Calculated properties

We ran PBE on CsVP2S7 [C2] and found that its enthalpy of formation is -0.62 eV/atom.

When V3O2F4 [P41212] is calculated with r2SCAN+rVV10, the ρ is 4.31 g/cm³, the ΔE vs. competing phases is -5 meV/atom and the cohesive energy Ec is 5.70 eV/atom.

We ran r2SCAN on RaHfO3 [Pm-3m] and found that its electronic contribution to the dielectric constant from r2SCAN is 4.40.

When Cu2S [C2/c] is calculated with r2SCAN, the magnetic moment per atom is 0.00 μB per atom.

We ran r2SCAN on Co2RhSn3 [Cmmm] and found that its enthalpy of formation is -0.10 eV/atom.

When Cs16Lu5Al11O32 [P1] is calculated with HSE06, the calculated smallest valence-to-conduction band separation at the same k-point is 5.34 eV, the ρ is 5.30 g/cm³ and the ΔE vs. competing phases is 21 meV/atom.

When ScAlSi2O7 [C2] is calculated with r2SCAN, the mean atomic volume is 10.4 A^3/atom.

We ran PBE on Cs3TlSn4 [R3m] and found that its enthalpy of formation is -0.20 eV/atom.

We ran HSE06 on CuZn2BS4 [I-42m] and found that its calculated smallest valence-to-conduction band separation at the same k-point is 3.40 eV.

When PbMnTeO6 [P312] is calculated with r2SCAN, the enthalpy of formation is -1.52 eV/atom.

When Li5AuAs2 [Pmma] is calculated with r2SCAN+rVV10, the calculated bandgap energy is 0.00 eV.

We ran r2SCAN+U on CrF2 [P21/c] and found that its maximum spin polarization of the current over all directions is 0.0 %, its maximum altermagnetic splitting ΔE_max is 0.00 eV, its mean altermagnetic band splitting is 0.000 eV and its energy of the lowest non-altermagnetic order relative to the lowest altermagnetic order is -4.2 meV per magnetic atom.